Q: What does DD-PBE0 on HSE06 geometries give for the Zn_Ga-O_P associate in zinc-blende GaP (F-43m) (charge -1, spin 1/2, about Cs symmetry, nucleus: P with 4 Ga at 2.35 to 2.38 Å, 2.38 Å from the atom with the most spin, mean of 2 alike) (remark: this charge is never the stable one; the isotropic part lacks core polarization)?
A: The isotropic hfcc a(³¹P) is 104 MHz and the anisotropic part of the ³¹P hyperfine tensor, (A∥ − a_iso)/2 is 14.1 MHz.